Computed values

formula & space group & method & result \\
\hline
vanadium monoxide & C2/m, #12 & r²SCAN & max. atomic moment 2.01 Bohr magnetons; saturation magnetization 0.00 T; E(lowest non-FM order) − E(FM) -451 meV per magnetic atom \\
Rh3Hg4Tl2 & I4/mcm & r²SCAN & incompressibility 88 GPa \\
B$_2$Ba$_3$O$_9$W & P1, #1 & r²SCAN & enthalpy of formation -2.89 eV/atom \\
Cd5Ni2O8 & Immm & r²SCAN+U & density ρ 7.13 g/cm^3; E$_{hull}$ (compound itself excluded from the hull) 59 meV/atom \\